AuNi₂PtSc₄(101̄0) slab (R3̄m, no. 166), slab thickness = 6.6 Å; GGA-PBEsol; average DOS within approximately ±0.2 eV of the Fermi level: 0.775 states/eV per atom
Au₃Cu₂In(010) slab (Cmmm, no. 65), slab thickness = 12.9 Å; r²SCAN; average DOS within approximately ±0.2 eV of the Fermi level: 0.298 states/eV per atom
Mg3TiRh4 (R-3m); vdW-DF-C09; average DOS within approximately ±0.2 eV of the Fermi level: 0.412 states/eV per atom
Ni₄P₂Ti(001) slab (P4₂/mnm, no. 136), slab thickness = 3.5 Å; r2SCAN+rVV10; average DOS within approximately ±0.2 eV of the Fermi level: 0.973 states/eV per atom